Calculated properties

[N12] Be2Hg2Se3Te in R3m: formation energy per atom = -0.21 eV per atom
[DFT-LDA] MgScB4 in Pmmm, No. 47, (1+1) SL: formation energy per atom = -0.54 eV per atom
[HSE] Mg2Cd2Te3S in Cm, No. 8: formation energy per atom = -0.90 eV per atom
[HSE] Cu2MnSiSe4 in I-42m: formation energy per atom = -0.60 eV per atom
[HSE] PtIr2Cu3 in P-6m2: formation energy per atom = 0.03 eV per atom
[r²SCAN] W2IrCo in Pmmm: formation energy per atom = -0.03 eV per atom
[BEEF-vdW] Rh2CuAl5 in Pm, No. 6: formation energy per atom = -0.55 eV per atom
[DFT-LDA] LiBeP in P63/mmc, No. 194: formation energy per atom = -0.07 eV per atom
[r²SCAN] In2Al5N4As3 in Cm, No. 8: formation energy per atom = -0.64 eV per atom
[HSE] Ti4ZnInP2 in P-6m2, No. 187: formation energy per atom = -0.71 eV per atom
[LAK] InAgSe2 in P2/m (remark: doubtful: it includes the strain energy of another functional's geometry): formation energy per atom = -0.48 eV per atom [observed: InAgSe2 (I-42d): formation enthalpy -241.8 kJ/mol]
[GGA-PBEsol] CaCo2Ge2 in I4/mmm, No. 139: formation energy per atom = -0.52 eV per atom
[r²SCAN] CsSnTe2S in P1: formation energy per atom = -0.68 eV per atom
[HSE] TiAg2In in F-43m (remark: doubtful: it includes the strain energy of another functional's geometry): formation energy per atom = 0.05 eV per atom
[r²SCAN] Ti3C2Ga MAX phase: formation energy per atom = -0.97 eV per atom
[HSE] GeSi11 in P3m1, No. 156 (remark: doubtful: it includes the strain energy of another functional's geometry): formation energy per atom = 0.02 eV per atom
[HSE] TiPtSi in P63mc, No. 186 (remark: doubtful: it includes the strain energy of another functional's geometry): formation energy per atom = -1.06 eV per atom
[r²SCAN] CaLaTeSe in R3m, No. 160: formation energy per atom = -2.03 eV per atom
[PET-OMAD-S (machine-learned potential)] Rb2Sb2SSe3 in P1, No. 1: formation energy per atom = -0.68 eV per atom
[r²SCAN] MgTiPdIn in P4mm: formation energy per atom = -0.42 eV per atom
[revTPSS] Zn4SeTe3 in P3m1 (remark: doubtful: it includes the strain energy of another functional's geometry): formation energy per atom = -0.41 eV per atom
[r²SCAN] LaAlPAs in Cm: formation energy per atom = -1.00 eV per atom
[r²SCAN] Tl2TeSeO6F2 in Pm, No. 6: formation energy per atom = -1.12 eV per atom
[GGA-PBEsol] ordered PdTe0.75Se1.25 in P3m1, No. 156: formation energy per atom = -0.35 eV per atom
[PET-OMat-S (machine-learned potential)] W5Ag in Cmmm, No. 65: formation energy per atom = 0.42 eV per atom
[HSE] AuNiSn in P4/nmm, No. 129 (remark: doubtful: it includes the strain energy of another functional's geometry): formation energy per atom = -0.11 eV per atom
[TM] Ti3Zn in P63/mmc (remark: doubtful: it includes the strain energy of another functional's geometry): formation energy per atom = -0.09 eV per atom
[HSE] Ba10CaLa in I4/mmm, No. 139: formation energy per atom = 0.05 eV per atom
[DFT-LDA] SrLaAgSeTe2 in Cmcm, No. 63 (remark: doubtful: it includes the strain energy of another functional's geometry): formation energy per atom = -1.35 eV per atom
[r²SCAN] TiTa2Ir in P42/mmc, No. 131: formation energy per atom = -0.58 eV per atom
[MACE-MPA-0 (machine-learned potential)] SrCuAgSnSSe3 in P1: formation energy per atom = -0.71 eV per atom
[MACE-MPA-0 (machine-learned potential)] Sc2TiGeC in P4/mmm, No. 123: formation energy per atom = -0.70 eV per atom